Q: What does hybrid DFT (HSE06) give for ZnInAlAs2Se (space group Cm)?
A: The calculated band gap is 1.63 eV.

Q: What does r2SCANh give for Li₂Si(CN₂)₃ (space group No. 167)?
A: The calculated band gap is 4.58 eV.